{"compound": "LiTl2NbS4", "space_group": "Fddd", "method": "r2SCAN + spin-orbit coupling", "VB spin splitting [meV]": 0.00, "valence-band spin-splitting constant [eV Å]": 0.00, "conduction band spin-splitting energy [meV]": 0.00, "linear spin-splitting coefficient of the conduction band [eV Å]": 0.00}
{"compound": "C₅H₅N₃O", "space_group": "P2₁/c", "method": "r2SCAN + spin-orbit coupling", "VB spin splitting [meV]": 0.00, "valence-band spin-splitting constant [eV Å]": 0.00, "conduction band spin-splitting energy [meV]": 0.00, "linear spin-splitting coefficient of the conduction band [eV Å]": 0.00}
{"compound": "CsAsOF4", "space_group": "P21/c", "method": "r2SCAN + spin-orbit coupling", "VB spin splitting [meV]": 0.00, "valence-band spin-splitting constant [eV Å]": 0.00, "conduction band spin-splitting energy [meV]": 0.00, "linear spin-splitting coefficient of the conduction band [eV Å]": 0.00}
{"compound": "K₃Tl₃CdF₈", "space_group": "R3̄m", "method": "r2SCAN + spin-orbit coupling", "VB spin splitting [meV]": 0.00, "valence-band spin-splitting constant [eV Å]": 0.00, "conduction band spin-splitting energy [meV]": 0.00, "linear spin-splitting coefficient of the conduction band [eV Å]": 0.00}
{"compound": "In₂Po₅", "space_group": "C2/m", "method": "r2SCAN + spin-orbit coupling", "VB spin splitting [meV]": 0.00, "valence-band spin-splitting constant [eV Å]": 0.00, "conduction band spin-splitting energy [meV]": 0.00, "linear spin-splitting coefficient of the conduction band [eV Å]": 0.00}
{"compound": "Ca₂MgPoO₆", "space_group": "P2₁/c", "method": "r2SCAN + spin-orbit coupling", "VB spin splitting [meV]": 0.00, "valence-band spin-splitting constant [eV Å]": 0.00, "conduction band spin-splitting energy [meV]": 0.00, "linear spin-splitting coefficient of the conduction band [eV Å]": 0.00}
{"compound": "LiTiF₅", "space_group": "Immm", "method": "r2SCAN + spin-orbit coupling", "VB spin splitting [meV]": 0.00, "valence-band spin-splitting constant [eV Å]": 0.00, "conduction band spin-splitting energy [meV]": 0.00, "linear spin-splitting coefficient of the conduction band [eV Å]": 0.00}
{"compound": "BiNb₃(PO₄)₆", "space_group": "R3", "method": "r2SCAN + spin-orbit coupling", "VB spin splitting [meV]": 0.00, "conduction band spin-splitting energy [meV]": 0.00}
{"compound": "KBaSeBr", "space_group": "P4/mmm", "method": "r2SCAN + spin-orbit coupling", "VB spin splitting [meV]": 0.00, "valence-band spin-splitting constant [eV Å]": 0.00, "conduction band spin-splitting energy [meV]": 0.00, "linear spin-splitting coefficient of the conduction band [eV Å]": 0.00}
{"compound": "Rb₂Ag₄S₃", "space_group": "C2/m", "method": "r2SCAN + spin-orbit coupling", "VB spin splitting [meV]": 0.00, "valence-band spin-splitting constant [eV Å]": 0.00, "conduction band spin-splitting energy [meV]": 0.00, "linear spin-splitting coefficient of the conduction band [eV Å]": 0.00}
{"compound": "Cs2RbK3Br6", "space_group": "C2/m", "method": "r2SCAN + spin-orbit coupling", "VB spin splitting [meV]": 0.00, "valence-band spin-splitting constant [eV Å]": 0.00, "conduction band spin-splitting energy [meV]": 0.00, "linear spin-splitting coefficient of the conduction band [eV Å]": 0.00}
{"compound": "mullite-type Bi₂Al₄O₉", "method": "r2SCAN + spin-orbit coupling", "VB spin splitting [meV]": 0.00, "valence-band spin-splitting constant [eV Å]": 0.00, "conduction band spin-splitting energy [meV]": 0.00, "linear spin-splitting coefficient of the conduction band [eV Å]": 0.00}
{"compound": "C₆H₃ClN₂O₅", "space_group": "P2₁", "method": "r2SCAN + spin-orbit coupling", "VB spin splitting [meV]": 0.00, "conduction band spin-splitting energy [meV]": 0.00}
{"compound": "RhSe₆Cl₃", "space_group": "R3̄c", "method": "r2SCAN + spin-orbit coupling", "VB spin splitting [meV]": 0.00, "valence-band spin-splitting constant [eV Å]": 0.00, "conduction band spin-splitting energy [meV]": 0.00, "linear spin-splitting coefficient of the conduction band [eV Å]": 0.00}
{"compound": "NaPbCuO₄", "space_group": "Imma", "method": "r2SCAN + spin-orbit coupling", "VB spin splitting [meV]": 0.00, "valence-band spin-splitting constant [eV Å]": 0.00, "conduction band spin-splitting energy [meV]": 0.00, "linear spin-splitting coefficient of the conduction band [eV Å]": 0.00}
{"compound": "CsWSbO₆", "space_group": "Ima2", "method": "r2SCAN + spin-orbit coupling", "VB spin splitting [meV]": 0.00, "conduction band spin-splitting energy [meV]": 36, "linear spin-splitting coefficient of the conduction band [eV Å]": 0.29}
{"compound": "Ga2ZrBr4Cl2", "space_group": "C2/m", "method": "r2SCAN + spin-orbit coupling", "VB spin splitting [meV]": 0.00, "valence-band spin-splitting constant [eV Å]": 0.00, "conduction band spin-splitting energy [meV]": 0.00, "linear spin-splitting coefficient of the conduction band [eV Å]": 0.00}
{"compound": "RbSbTe2", "space_group": "R-3m", "method": "r2SCAN + spin-orbit coupling", "VB spin splitting [meV]": 0.00, "valence-band spin-splitting constant [eV Å]": 0.00, "conduction band spin-splitting energy [meV]": 0.00, "linear spin-splitting coefficient of the conduction band [eV Å]": 0.00}
{"compound": "Ca2(O2)F2", "space_group": "C2/m", "method": "r2SCAN + spin-orbit coupling", "VB spin splitting [meV]": 0.00, "valence-band spin-splitting constant [eV Å]": 0.00, "conduction band spin-splitting energy [meV]": 0.00, "linear spin-splitting coefficient of the conduction band [eV Å]": 0.00}
{"compound": "RbTaMoO₆", "space_group": "Imma", "method": "r2SCAN + spin-orbit coupling", "VB spin splitting [meV]": 0.00, "valence-band spin-splitting constant [eV Å]": 0.00, "conduction band spin-splitting energy [meV]": 0.00, "linear spin-splitting coefficient of the conduction band [eV Å]": 0.00}
{"compound": "Ca₂CeThAs₄", "space_group": "P2/m", "method": "r2SCAN + spin-orbit coupling", "VB spin splitting [meV]": 0.00, "valence-band spin-splitting constant [eV Å]": 0.00, "conduction band spin-splitting energy [meV]": 0.00, "linear spin-splitting coefficient of the conduction band [eV Å]": 0.00}
{"compound": "Ga₂SnGeS₆", "space_group": "Fdd2", "method": "r2SCAN + spin-orbit coupling", "VB spin splitting [meV]": 0.00, "conduction band spin-splitting energy [meV]": 1}
{"compound": "La2MgTiO6", "space_group": "C2/m", "method": "r2SCAN + spin-orbit coupling", "VB spin splitting [meV]": 0.00, "valence-band spin-splitting constant [eV Å]": 0.00, "conduction band spin-splitting energy [meV]": 0.00, "linear spin-splitting coefficient of the conduction band [eV Å]": 0.00}
{"compound": "Rb₂MgBrCl₃", "space_group": "Immm", "method": "r2SCAN + spin-orbit coupling", "VB spin splitting [meV]": 0.00, "valence-band spin-splitting constant [eV Å]": 0.00, "conduction band spin-splitting energy [meV]": 0.00, "linear spin-splitting coefficient of the conduction band [eV Å]": 0.00}
{"compound": "CsGaCr₂O₈", "space_group": "C2/m", "method": "r2SCAN + spin-orbit coupling", "VB spin splitting [meV]": 0.00, "valence-band spin-splitting constant [eV Å]": 0.00, "conduction band spin-splitting energy [meV]": 0.00, "linear spin-splitting coefficient of the conduction band [eV Å]": 0.00}
{"compound": "HgB₁₂H₁₂", "space_group": "C2/c", "method": "r2SCAN + spin-orbit coupling", "VB spin splitting [meV]": 0.00, "valence-band spin-splitting constant [eV Å]": 0.00, "conduction band spin-splitting energy [meV]": 0.00, "linear spin-splitting coefficient of the conduction band [eV Å]": 0.00}
{"compound": "C30H28S2", "space_group": "P-1", "method": "r2SCAN + spin-orbit coupling", "VB spin splitting [meV]": 0.00, "valence-band spin-splitting constant [eV Å]": 0.00, "conduction band spin-splitting energy [meV]": 0.00, "linear spin-splitting coefficient of the conduction band [eV Å]": 0.00}
{"compound": "Mg₅P₈", "space_group": "C2/m", "method": "r2SCAN + spin-orbit coupling", "VB spin splitting [meV]": 0.00, "valence-band spin-splitting constant [eV Å]": 0.00, "conduction band spin-splitting energy [meV]": 0.00, "linear spin-splitting coefficient of the conduction band [eV Å]": 0.00}
{"compound": "CsRbAsH", "space_group": "Cm", "method": "r2SCAN + spin-orbit coupling", "VB spin splitting [meV]": 0.00, "valence-band spin-splitting constant [eV Å]": 0.11, "conduction band spin-splitting energy [meV]": 0.00, "linear spin-splitting coefficient of the conduction band [eV Å]": 0.08}
{"compound": "Ba4ZnTiTa2O12", "space_group": "I41/amd", "method": "r2SCAN + spin-orbit coupling", "VB spin splitting [meV]": 0.00, "valence-band spin-splitting constant [eV Å]": 0.00, "conduction band spin-splitting energy [meV]": 0.00, "linear spin-splitting coefficient of the conduction band [eV Å]": 0.00}
{"compound": "NaB3SeO7", "space_group": "P21/c", "method": "r2SCAN + spin-orbit coupling", "VB spin splitting [meV]": 0.00, "valence-band spin-splitting constant [eV Å]": 0.00, "conduction band spin-splitting energy [meV]": 0.00, "linear spin-splitting coefficient of the conduction band [eV Å]": 0.00}
{"compound": "NbSbO₄", "space_group": "Pnna", "method": "r2SCAN + spin-orbit coupling", "VB spin splitting [meV]": 0.00, "valence-band spin-splitting constant [eV Å]": 0.00, "conduction band spin-splitting energy [meV]": 0.00, "linear spin-splitting coefficient of the conduction band [eV Å]": 0.00}